TaRhNi2 [P4/mmm] by SevenNet-l3i5 (machine-learned potential) -> lowest zone-center optical phonon frequency (negative if imaginary) 97.10 cm-1
Ba2AlTaO6 [Fm-3m], +1% uniaxial strain along [001] by PBEsol -> lowest zone-center optical phonon frequency (negative if imaginary) 132.6 cm-1, lattice thermal conductivity at 300 K, averaged over x, y and z 8.419 W m-1 K-1, lattice thermal conductivity perpendicular to the c axis at 300 K 8.583 W m-1 K-1, κ<sub>L</sub>,c(300 K) 8.091 W m-1 K-1, average lattice thermal conductivity of the isotopically pure crystal at 300 K 8.449 W m-1 K-1
orthorhombic Ti<sub>6</sub>Nb<sub>2</sub>VZn<sub>3</sub> [Cmmm], under biaxial strain of +1.2% in the (001) plane by PBEsol -> lowest zone-center optical phonon frequency (negative if imaginary) 54.42 cm-1
D022 TiAl3 [I4/mmm] by HSE06 -> lowest zone-center optical phonon frequency (negative if imaginary) 207.9 cm-1
monoclinic Cu<sub>5</sub>In [C2/m], under biaxial strain of +3% in the (001) plane by PET-OMat-S (machine-learned potential) -> lowest zone-center optical phonon frequency (negative if imaginary) 66.35 cm-1
tetragonal NbNi [P4/nmm] by AM05 -> lowest zone-center optical phonon frequency (negative if imaginary) 164.1 cm-1
monoclinic HgBr<sub>3</sub> [C2] by PBEsol -> lowest zone-center optical phonon frequency (negative if imaginary) 13.83 cm-1, average high-frequency dielectric constant 4.433, isotropically averaged refractive index n(λ → ∞) 2.106
tetragonal ordered AlP<sub>0.75</sub>As<sub>0.25</sub> [P-4m2] by PBEsol -> lowest zone-center optical phonon frequency (negative if imaginary) 92.77 cm-1, average high-frequency dielectric constant 8.584, isotropically averaged refractive index n(λ → ∞) 2.930
rhombohedral ordered Hg<sub>0.6</sub>Zn<sub>0.4</sub>Se [R3m] by PBEsol -> lowest zone-center optical phonon frequency (negative if imaginary) 18.88 cm-1, lattice thermal conductivity at 300 K, averaged over x, y and z 0.875 W m-1 K-1, lattice thermal conductivity perpendicular to the c axis at 300 K 1.095 W m-1 K-1, average lattice thermal conductivity of the isotopically pure crystal at 300 K 0.886 W m-1 K-1
KAu2PSe4 [I222], at 6 GPa by SevenNet-l3i5 (machine-learned potential) (remark: doubtful: it relaxed to a cell whose proportions differ from the given one's by over 8%) -> lowest zone-center optical phonon frequency (negative if imaginary) -35.94 cm-1
D022 TaAl3 [I4/mmm], -1% biaxial strain in the (100) plane by HSE06 -> lowest zone-center optical phonon frequency (negative if imaginary) 169.8 cm-1
rhombohedral ordered Sn<sub>0.875</sub>Si<sub>0.125</sub> [R3m] by GFN1-xTB (tight binding) -> lowest zone-center optical phonon frequency (negative if imaginary) 21.50 cm-1
InAl3N3Sb [Pm] by r2SCAN -> lowest zone-center optical phonon frequency (negative if imaginary) 66.00 cm-1
tetragonal NbAs [I4<sub>1</sub>md] by rev-vdW-DF2 -> lowest zone-center optical phonon frequency (negative if imaginary) 143.9 cm-1
NiAs-type CrTe by BEEF-vdW -> lowest zone-center optical phonon frequency (negative if imaginary) 95.62 cm-1
rhombohedral Y<sub>2</sub>Sc<sub>3</sub>In<sub>2</sub>N<sub>7</sub> [R3m], under biaxial strain of -3% in the (0001) plane by r2SCAN -> lowest zone-center optical phonon frequency (negative if imaginary) 67.09 cm-1
orthorhombic In<sub>2</sub>B<sub>3</sub>P<sub>2</sub>Sb<sub>3</sub> [Imm2], keeping the In<sub>2</sub>B<sub>3</sub>As<sub>2</sub>Sb<sub>3</sub> lattice by PBEsol -> lowest zone-center optical phonon frequency (negative if imaginary) -28.20 cm-1
trigonal SrGaSb [P3m1] by BEEF-vdW -> lowest zone-center optical phonon frequency (negative if imaginary) 100.0 cm-1
trigonal Ta<sub>4</sub>TiCN<sub>4</sub> [P3m1] by PBEsol -> lowest zone-center optical phonon frequency (negative if imaginary) 72.47 cm-1
hexagonal La2O3 [P-3m1], +2.4% shear strain between [0001] and [11-20] by r2SCAN -> lowest zone-center optical phonon frequency (negative if imaginary) 101.1 cm-1, lattice thermal conductivity at 300 K, averaged over x, y and z 3.818 W m-1 K-1, lattice thermal conductivity perpendicular to the c axis at 300 K 3.929 W m-1 K-1, κ<sub>L</sub>,c(300 K) 3.595 W m-1 K-1, average lattice thermal conductivity of the isotopically pure crystal at 300 K 3.819 W m-1 K-1
tetragonal GdSnN [P4/nmm] by PBEsol -> lowest zone-center optical phonon frequency (negative if imaginary) 36.76 cm-1
cubic TiPd<sub>7</sub> [Fm-3m], under biaxial strain of +3% in the (001) plane by r2SCAN -> lowest zone-center optical phonon frequency (negative if imaginary) -38.84 cm-1
hexagonal BaP [P-6m2] by PBEsol -> lowest zone-center optical phonon frequency (negative if imaginary) 87.31 cm-1, lattice thermal conductivity at 300 K, averaged over x, y and z 1.934 W m-1 K-1, lattice thermal conductivity perpendicular to the c axis at 300 K 2.131 W m-1 K-1, κ<sub>L</sub>,c(300 K) 1.540 W m-1 K-1, average lattice thermal conductivity of the isotopically pure crystal at 300 K 1.938 W m-1 K-1
orthorhombic Pb<sub>3</sub>C<sub>2</sub>Ge [Imm2] by MACE-MPA-0 (machine-learned potential) -> lowest zone-center optical phonon frequency (negative if imaginary) 48.55 cm-1
tetragonal Ca<sub>2</sub>LaY [P4mm] by HSE06 -> lowest zone-center optical phonon frequency (negative if imaginary) 75.30 cm-1
tetragonal HfRu<sub>2</sub>B<sub>2</sub> [I4/mmm] by r2SCAN -> lowest zone-center optical phonon frequency (negative if imaginary) 119.6 cm-1
KMg4As3 [P4/mmm] by PET-MAD-S 1.6+D3(BJ) (machine-learned potential) -> lowest zone-center optical phonon frequency (negative if imaginary) 57.16 cm-1
Y2Si3 [Fdd2] by PBEsol -> lowest zone-center optical phonon frequency (negative if imaginary) 96.44 cm-1, electron-phonon coupling constant λ 0.323, mean free path l<sub>e</sub> of conduction electrons at 300 K 6.182 nm
HfAu2 [P6/mmm] by PBEsol -> lowest zone-center optical phonon frequency (negative if imaginary) 50.95 cm-1
orthorhombic ordered Ga<sub>0.2</sub>In<sub>0.8</sub>P<sub>0.4</sub>As<sub>0.6</sub> [Imm2], biaxially strained by +3% in the (001) plane, cell otherwise fixed by PBEsol -> lowest zone-center optical phonon frequency (negative if imaginary) 46.16 cm-1
rhombohedral ordered ZnS<sub>0.75</sub>Te<sub>0.25</sub> [R3m], under uniaxial strain of -1.5% in the [0001] direction by PBEsol -> lowest zone-center optical phonon frequency (negative if imaginary) 38.42 cm-1
tetragonal VIr<sub>2</sub>Rh [P4/mmm], under biaxial strain of -1% in the (110) plane by optB88-vdW -> lowest zone-center optical phonon frequency (negative if imaginary) 113.8 cm-1